First-principles data

According to r2SCAN, Ti2ZrSi6 (C222) has an electronic DOS in a window of about ±0.2 eV centered on the Fermi energy of 0.395 states/eV per atom.
At the optB88-vdW+SOC level, MnSn (P6/mmm) shows an electronic DOS in a window of about ±0.2 eV centered on the Fermi energy of 0.540 states/eV per atom, a max. atomic spin moment ms of 2.344 μ_B and a largest orbital moment magnitude on any atom of 0.028 μ_B.
According to HLE17, B2 VFe (remark: doubtful) has an electronic DOS in a window of about ±0.2 eV centered on the Fermi energy of 1.118 states/eV per atom, a Fermi velocity averaged over the Fermi surface of 3.841 10⁵ m/s, a spin polarization ratio near the Fermi energy of 45.43 % and a max. atomic spin moment ms of 2.537 μ_B. As measured, VFe (Pm-3m) has an ordered moment of 0.9 μB (for Fe, ordered alloy, sublattice average, slight atomic disorder, neutron diffraction).
At the SCAN+rVV10 level, Ga2Pt2ScCa (P-3m1) (on the lattice of SrScPt2Ga2) shows an electronic DOS in a window of about ±0.2 eV centered on the Fermi energy of 0.562 states/eV per atom.
According to HSE06, AlNbHf2C4 (Pmmm) (on the lattice of Hf2ZrAlC4) has an electronic DOS in a window of about ±0.2 eV centered on the Fermi energy of 0.093 states/eV per atom.
According to HSE06, Mg4LaY (F-43m) has an electronic DOS in a window of about ±0.2 eV centered on the Fermi energy of 0.758 states/eV per atom.
According to r2SCAN, Zn5Cu3 (Cmmm) (on the lattice of Pt3Zn5) has an electronic DOS in a window of about ±0.2 eV centered on the Fermi energy of 0.239 states/eV per atom.
According to HSE03, NiPtRu2 (Cmmm) (+2.4% biaxial strain in the (100) plane, other dimensions held) has an electronic DOS in a window of about ±0.2 eV centered on the Fermi energy of 1.059 states/eV per atom, a Fermi velocity averaged over the Fermi surface of 4.733 10⁵ m/s, an energy difference ΔE with respect to the unstrained lattice of 30.12 meV per atom and a mean in-plane normal stress in the tension-positive convention of 14.00 GPa.
At the LDA level, Au2PdZn (P4/mmm) shows an electronic DOS in a window of about ±0.2 eV centered on the Fermi energy of 0.309 states/eV per atom.
At the r2SCAN level, Ti3Se (Cmcm) shows an electronic DOS in a window of about ±0.2 eV centered on the Fermi energy of 0.705 states/eV per atom.
According to HSE06, SnZnLi (F-43m) has an electronic DOS in a window of about ±0.2 eV centered on the Fermi energy of 0.328 states/eV per atom, a Fermi velocity averaged over the Fermi surface of 12.86 10⁵ m/s, a Voigt–Reuss–Hill shear modulus of 9.49 GPa, a Young's modulus (Voigt–Reuss–Hill average) of 26.36 GPa, an elastic constant C11 of 49.52 GPa and an elastic constant C12 of 34.27 GPa.
At the SCAN+rVV10 level, L21 AlNi2V shows an electronic DOS in a window of about ±0.2 eV centered on the Fermi energy of 0.783 states/eV per atom and a Fermi velocity averaged over the Fermi surface of 2.681 10⁵ m/s.
At the HSE06 level, Zn2AgLa (R3m) shows an electronic DOS in a window of about ±0.2 eV centered on the Fermi energy of 0.692 states/eV per atom and a Fermi velocity averaged over the Fermi surface of 4.347 10⁵ m/s.
According to PBEsol, α′-FeCo (-1% biaxial strain in the (111) plane) has an electronic DOS in a window of about ±0.2 eV centered on the Fermi energy of 0.798 states/eV per atom, a Fermi velocity averaged over the Fermi surface of 3.673 10⁵ m/s, a spin polarization ratio near the Fermi energy of -60.43 %, a max. atomic spin moment ms of 2.760 μ_B, an energy difference ΔE with respect to the unstrained lattice of 3.467 meV per atom and a mean in-plane normal stress in the tension-positive convention of -5.012 GPa. Experiment gives unstrained FeCo (ordered CsCl type, Pm-3m) an ordered moment of 3.05 μB (for Fe, approximate).
At the AM05 level, B1 scandium nitride (-3% biaxial strain in the (110) plane) shows an electronic DOS in a window of about ±0.2 eV centered on the Fermi energy of 0.034 states/eV per atom.
At the HSE06 level, ZnLaAs (P63/mmc) shows an electronic DOS in a window of about ±0.2 eV centered on the Fermi energy of 0.143 states/eV per atom, a Voigt–Reuss–Hill shear modulus of 48.27 GPa, a Young's modulus (Voigt–Reuss–Hill average) of 119.0 GPa, an elastic constant C11 of 138.2 GPa, an elastic constant C12 of 52.67 GPa and an elastic constant C13 of 46.24 GPa.